## tetragonal CaEu$_2$Zn(103) (space group P4/mmm)
DFT-r2SCAN results
surface energy: 0.65 J m⁻²

## Nd(OH)3 (space group P63/m), (10-10) surface
DFT-r2SCAN results
surface energy: 0.42 J m⁻²

## tetragonal ZnAl$_3$SnN$_5$(101) (space group I$\bar{4}$)
DFT-r2SCAN results
remark: may be polar
surface energy: 2.40 J m⁻²

## YGeSb2 (space group Cmcm), (010) surface
DFT-r2SCAN results
surface energy: 0.06 J m⁻²

## AgCu9Be5Si5Te20 (space group I-4), (100) surface
r2SCAN+rVV10 results
remark: perhaps lowered by a distortion
surface energy: 0.59 J m⁻²

## monoclinic MnRhB$_2$(100) (space group P2$_1$/c)
DFT-r2SCAN results
surface energy: 1.81 J m⁻²

## trigonal BiTe$_2$(10$\bar{1}$0) (space group P$\bar{3}$m1)
r2SCAN+rVV10 results
surface energy: 0.24 J m⁻²

## half-Heusler YPdSb (space group F-43m), (310) surface
r2SCAN+rVV10 results
surface energy: 1.45 J m⁻²

## rhombohedral Sr$_3$LuScO$_6$(21$\bar{3}$1) (space group R$\bar{3}$c)
DFT-r2SCAN results
surface energy: 1.24 J m⁻²

## hexagonal ScZr$_3$C$_3$Sb(0001) (space group P6$_3$mc)
DFT-r2SCAN results
surface energy: 1.21 J m⁻²

## trigonal Pt$_2$In$_3$(01$\bar{1}$8) (space group P$\bar{3}$m1)
DFT-r2SCAN results
surface energy: 0.92 J m⁻²

## triclinic Ni$_{13}$Pd$_2$(01$\bar{1}$) (space group P$\bar{1}$)
DFT-r2SCAN results
surface energy: 2.02 J m⁻²